sodium lanthanum sulfide (space group R-3m, #166) by PET-OMat-S (machine-learned potential) -> V/N 26 Å^3/atom
Cd₆Te₅Se (space group P31m, #157), +1.6% biaxial strain in the (0001) plane by HSE06@PBE -> computed direct gap Eg,dir 1.175 eV